Within HSE06, alpha-eucryptite (LiAlSiO$_{4}$) is found to have an E$_{form}$ of -2.93 eV per atom. Experimentally, LiAlSiO4 (eucryptite) has a formation enthalpy of -507.1 kcal/mol, or -3.141 eV/atom (298 K). Be$_{2}$PO$_{2}$F$_{5}$ (C2) was studied in PBE, where its E$_{form}$ equals -2.83 eV per atom. BaCrF$_{6}$ (C2/m) was studied in r2SCAN+U, where its E$_{form}$ equals -3.35 eV per atom. Within r²SCAN, CsBaBi (P-62m) is found to have an E$_{form}$ of -0.84 eV per atom.